[HISS] monoclinic In2Ga2P3As (Pm, No. 6), Ga_P (q = 0) defect (site 3 of 6), 32 atoms/cell (remark: doubtful): net spin moment of the cell = 0.500 μB, largest spin moment on one atom = 0.082 μB